Calculated properties

Sr6Nb2O11 in P1 / r2SCAN shifted to the HSE06 gap / onset of direct absorption at 1 per μm 5.27 eV / computed onset above band gap 0.22 eV / onset of direct absorption at 10 per μm 5.52 eV / direct absorption at 589 nm 0.00 per μm / efficiency of an ideal solar cell 0.5 μm thick by direct absorption 0.0 %